DFT results

DFT-r2SCAN predicts that the (110) surface of Fe5Sb4 (I4/m) (13.1 Å film) has a calculated bandgap of 0.00 eV. DFT-PBEsol predicts that tetragonal ThAu₂Si₂ (I4/mmm, No. 139) has an atomic volume of 18.7 Å3/atom.